We ran r2SCAN+SOC on Hf substituting for Y in YRu2Si2 [I4/mmm] (1 in 5) and found that its density of states N(E) averaged over approximately EF ± 0.4 eV is 0.424 states/eV per atom.
When a neutral Zn vacancy (site 2 of 4) in MgO3Zn2 [P3m1] (supercell size: 36 atoms, reference: pure elements) is calculated with revPBE (remark: doubtful: it includes the strain energy of another functional's geometry), the formation energy E_f is 5.2 eV.
We ran DFT-r2SCAN on the (110) face of L10 CuNi [P4/mmm] (thickness t = 14.2 Å) (remark: doubtful) and found that its density of states N(E) averaged over approximately EF ± 0.2 eV is 1.198 states/eV per atom.
We ran DFT-PBE on the (100) face of O6SnSr2Zr [P4/mbm] (thickness t = 8.7 Å) and found that its ionization potential (IP) is 5.9 eV.
When ordered AlAs0.25P0.75 [P-43m] is calculated with PBEsol+D3(BJ), the birefringence Δn (ne − no) is 0.000.
We ran HSE06@PBE on a neutral Ga-on-Al antisite (site 1 of 3) in Al3GaO8Zn2 [P1] (supercell of 28 atoms) and found that its theoretical largest energy gap near the Fermi level is 4.141 eV and its theoretical HOMO-LUMO gap is 4.141 eV.
We ran LDA+SOC on an atomically thin sheet of 3R-MoSSe (2-layer) (remark: doubtful) and found that its ionization potential (IP) is 4.7 eV.
We ran HSEsol on a sheet of BiSbTe3 and found that its theoretical largest energy gap near the Fermi level is 1.119 eV and its theoretical HOMO-LUMO gap is 1.119 eV.